Calculated properties

[MACE-MPA-0 (machine-learned potential)] Bi₂O₂Se in No. 139, under biaxial strain of -0.8% in the (001) plane (remark: without LO-TO splitting): highest Γ-point phonon frequency = 427 cm^-1
[CHGNet 0.3.0+D3(BJ) (machine-learned potential)] NiBr₂ in No. 166, under biaxial strain of +1.6% in the (0001) plane (remark: without LO-TO splitting): highest Γ-point phonon frequency = 148 cm^-1
[r2SCAN+rVV10] SnO in No. 31, -3% biaxial strain in (010), no Poisson relaxation (remark: without LO-TO splitting): highest Γ-point phonon frequency = 521 cm^-1
[GGA-PBEsol] TlCl in No. 63, +1% biaxial strain in (100), no Poisson relaxation (remark: without LO-TO splitting): highest Γ-point phonon frequency = 106 cm^-1